DFT results

A surface Cu atom (bonded to O, and to Br of the adsorbate; 0.6 Å below the adsorbate-free surface's top heavy atom) beside reacted HBr (split into Br (on Cu) and H (on O)) on clean Cu$_2$O(111) (areal coverage of 0.81 per square nanometer) was studied in r2SCAN ΔSCF on r2SCAN+rVV10 geometries (remark: its lab check passed, but had no case like this; another termination may be more stable; the surface is metastable, as it has a lower form; includes a rearrangement of the slab; other products may be lower; less sure for a transition metal in a compound), where its core-level Cu 2p3/2 binding-energy shift (relative to the substrate's own line) equals 0.22 eV, its initial-state part of the Cu 2p3/2 shift (relative to the substrate's own line) equals -0.16 eV and its final-state (screening) part of the Cu 2p3/2 shift (relative to the substrate's own line) equals 0.38 eV.